formula, space group, functional, remark, ΔE_mix vs. I4̄ BeCu₂SnSe₄ and I4̄ BeCu₂SnS₄ [meV atom⁻¹]
BeCu2SnSe2S2, C2, PBEsol+D3(BJ), doubtful: it includes the strain energy of another functional's geometry, 6.112